YSc2InN4 in P4mm by GW (G₀W₀@PBEsol) → calculated Eg^dir 1.262 eV
Pt2CoRuSi8 in P4mm by DFT-PBE → density of states within about 0.4 eV of the Fermi energy 0.294 states/eV per atom